Simulation summary

When the band of the rock of CH3 bonded to Ga (2 modes per cell) at the reacting site after the step AlMe2* → AlMe* + Me* (earlier: AlMe3 monomer dissociates at its bond to Me) on bare amorphous InGaZnO4 (1.2 nm² cell) is calculated with r2SCAN+rVV10 (remark: not checked against measurements; one small patch, and a learned potential made the glass; the product may have lower forms), the out-of-plane IR intensity per cell is 3.5 km/mol. When the band of the scissor of NH2 bonded to Ru and Si (one mode per cell) at the reacting site after the step Ru(dmbd)(CO)3 → Ru(dmbd)(CO)2* + CO (dmbd = 2,3-dimethylbutadiene) on β-Si3N4(0001) with 6.0 NH2 and 6.0 NH per nm² (1.5 nm² cell) is calculated with rev-vdW-DF2 (remark: not checked against measurements; the product may have lower forms), the out-of-plane IR intensity per cell is 2.2 km/mol. We ran rev-vdW-DF2 on the band of the Zn-O stretch of O bonded to Hf and Zn (mixed with the Zn-O stretch of OH bonded to Hf and Zn; one mode per cell) at the reacting site after the step O-H* + HfCl4 → O-HfCl3* + HCl on hydroxylated wurtzite ZnO(0001), with 5.6 bridging OH per nm² (1.1 nm² cell) (remark: not checked against measurements; the slab has an unscreened polarization field; the product may have lower forms) and found that its out-of-plane IR intensity per cell is 19 km/mol. When the band of the bend of CH bonded to two C and Hf (the 6th highest in wavenumber of 6 such; 3 modes per cell) at the reacting site before the step O-H* + (O)2Hf(C5H5)(NMe2)* → (O)3Hf(C5H5)* + HNMe2 (earlier: HfCp(NMe2)3 binds at O-H and loses NMe2 as HNMe2, then the grafted group loses NMe2 as HNMe2 to another O-H) on a-SiO2 (4.1 OH/nm²) (1.5 nm² per periodic cell) is calculated with r2SCAN+rVV10 (remark: not checked against measurements; one small patch, and a learned potential made the glass), the out-of-plane IR intensity per cell is 130 km/mol. We ran GGA-PBEsol on the band of the Si-H stretch of SiH bonded to three Ru (one mode per cell) at the reacting site after the step SiH3(NiPr2) → SiH3* + NiPr2* on bare Ru(0001) (1.0 nm² cell) (remark: not checked against measurements; the product may have lower forms) and found that its out-of-plane IR intensity per cell is 20 km/mol. When the band of the antisymmetric deformation of CH3 bonded to N (4 modes per cell) at the reacting site after the step Si-H* + Mo(NtBu)2(NMe2)2 → Si-Mo(NtBu)2(NMe2)* + HNMe2 on H-saturated Si(100)-2×1 (two H per dimer, one on each Si) (1.2 nm² per periodic cell) is calculated with GGA-PBEsol (remark: not checked against measurements; the product may have lower forms), the out-of-plane IR intensity per cell is 2.6 km/mol. When the band of the bend of OH bonded to two Hf (the 3rd highest in wavenumber of 3 such; one mode per cell) at the reacting site before the step O-H* + HfCp2Cl2 → O-Hf(C5H5)2Cl* + HCl on hydroxylated monoclinic HfO2(-111), with 2.3 terminal OH and 2.3 bridging OH per nm² (1.3 nm² cell) is calculated with rev-vdW-DF2 (remark: not checked against measurements; other bonds also changed, which the equation doesn't show; less sure, as it couples to atoms that were held), the out-of-plane IR intensity per cell is 36 km/mol. When the band of the C-H stretch of CH bonded to two C and Ru (4 modes per cell) at the reacting site after the step O-H* + Ru(EtCp)2 → O-Ru(EtCp)* + EtCpH on hydroxylated alpha-Al2O3 (0001) carrying 15.3 × 10¹⁴ bridging OH/cm² (1.4 nm² per periodic cell) is calculated with r2SCAN+rVV10 (remark: not checked against measurements; the product may have lower forms), the out-of-plane IR intensity per cell is 3.5 km/mol. We ran GGA-PBEsol on the band of the symmetric N-C stretch of CH3 bonded to N (one mode per cell) at the reacting site before the step NMe2* → NMe* + CH3* (earlier: NMe2 is adsorbed alone) on Mo(110) with no preadsorbed species (1.1 nm² per periodic cell) (remark: not checked against measurements) and found that its out-of-plane IR intensity per cell is 6.5 km/mol. When the band of the antisymmetric Si-C stretch of CH3 bonded to Si (mixed with the rock of CH3 bonded to Si; 2 modes per cell) at the reacting site after the step O-H* + SiMe3(NMe2) → O-SiMe3* + HNMe2 on TiN(111), with a full layer of O in the places of the next N, and H on one O in three (0.9 nm² cell) is calculated with rev-vdW-DF2 (remark: not checked against measurements; an idealized termination; the product may have lower forms), the out-of-plane IR intensity per cell is 0.0 km/mol. When the band of the skeletal bend at C bonded to Mo and O (mixed with the skeletal bend at Mo bonded to five C and four Cu; the 2nd highest in wavenumber of 3 such; 4 modes per cell) at the reacting site after the step Mo(CO)6 → Mo(CO)5* + CO* on Cu(111) with no preadsorbed species (0.9 nm² per periodic cell) is calculated with rev-vdW-DF2 (remark: not checked against measurements; the product may have lower forms), the out-of-plane IR intensity per cell is 4.2 km/mol.